| Compound | Space group | Functional | Wavelength at the reflectance minimum [nm] | Reflectivity at the dip wavelength [%] |
|---|---|---|---|---|
| Ir5Sc6Sn | No. 71 | DFT-r2SCAN | 450 | 31 |
| P4Pd2Sr3Zn2 | No. 164 | DFT-r2SCAN | 450 | 30 |